We ran r²SCAN ΔSCF on a complex of a substitutional N dopant and a substitutional S dopant in cubic diamond (C) (charge +1, atom: N with 3 C at 1.45 Å, part of the defect) (remark: such values missed their lab check; one k-point can split like atoms by about 0.3 eV) and found that its N 1s binding energy minus that of nitrogen substituting for carbon in charge state +1 is -3.50 eV, its initial-state contribution to the N 1s core-level shift relative to substitutional N on the C site in charge state +1 is -4.01 eV and its N 1s XPS shift due to final-state effects (referenced to nitrogen substituting for carbon in the +1 charge state) is 0.51 eV.
We ran HSE06 ΔSCF on r²SCAN geometries on a complex of Be replacing B and C replacing B in hexagonal BN (at the measured lattice, charge 0, atom: N with 1 C at 1.33 Å, 1 B at 1.46 Å and 1 Be at 1.59 Å, 1.3 Å from the defect) (remark: such values missed their lab check) and found that its ΔBE(N 1s) vs. defect-free bulk is 0.41 eV.
We ran PBEsol ΔSCF on r²SCAN+rVV10 geometries on an N atom (bonded to 3 C, and to Co of the surface) of intact adsorbed NMe3 on bare Co(0001) (coverage 1.19 per nm²) (remark: not checked against measurements) and found that its core-level N 1s binding-energy shift (relative to N bonded to 3 C in gaseous NMe3, after adding the adsorbate-free surface's work function) is 0.25 eV.
We ran HSE06 ΔSCF on r²SCAN+rVV10 geometries on an N atom (in C6H18N3Sn; bonded to 2 C and Sn) of the adsorbed product of the step O-H* + Sn(NMe2)4 → O-Sn(NMe2)3* + HNMe2 on hydroxylated bixbyite In2O3(111) surface with 3.4 bridging OH groups per nm² (surface coverage 0.56 nm⁻²) (remark: not checked against measurements; the product may have lower forms) and found that its N 1s core-level shift relative to N bonded to 2 C and Sn in gas-phase Sn(NMe2)4 is -0.49 eV.